Computed values

MgZnO2 (Pmc21) with H on 6.25% of the O sites (2.6×10²¹ cm⁻³), ordered alloy, periodic array of neutral dopants, site beside 2 Mg and 2 Zn, at the undoped r2SCAN lattice, site symmetry m, no spin-orbit coupling by LAK on r²SCAN geometries (remark: the same calculation in HSE06 missed its lab check; another form is close in energy, and other methods may prefer it) -> theoretical doped-minus-undoped band gap difference using the host-like band edges 0.525 eV
F-43m phase of BAs with Te-for-As substitution at 3.12% of the As positions (doping level 1.1×10²¹ cm⁻³), periodic dopants in charge state q = 0, undoped lattice parameters from r2SCAN, w/o SOC by r2SCAN (remark: the same calculation in HSE06 missed its lab check) -> theoretical doped-minus-undoped band gap difference using the host-like band edges -0.041 eV